Calculated properties

Calculations on a 2D sheet of BiInSe3 with GGA-PBEsol (remark: doubtful) yield an E_vac − E_CBM of 4.64 eV. With optB88-vdW, we obtain for B2NAs (Cm, No. 8) (remark: doubtful: it includes the strain energy of another functional's geometry) a heat of formation of -0.03 eV per atom.